Formula	Symmetry	Case	Functional	Gd Mössbauer isomer shift with respect to a source in SmPd₃ [mm/s]	Electric quadrupole interaction parameter eQV_zz for gadolinium [mm/s]	Vzz at the Gd nucleus [×10²¹ V/m²]	Gd-site field-gradient asymmetry parameter
CeGdAs	I4/mmm, tetragonal	155Gd Mössbauer spectrum	r²SCAN	0.53	-1.45	-3.29	0.06